Computed values

## tetragonal In1 Pr1 Sn2 in P4/mmm, tetragonal
r2SCAN results
volume: 27 Å³/atom